{"compound": "SrNiN", "space_group": "P4_2/mmc", "method": "PBEsol+Gutzwiller", "m*/m_band (Gutzwiller approximation)": 1.17, "Sommerfeld coefficient γ per formula unit in the Gutzwiller approximation [mJ/(mol K²)]": 3.9, "single-axis root-mean-square local moment of the most magnetic atom in the Gutzwiller approximation [μB]": 1.00}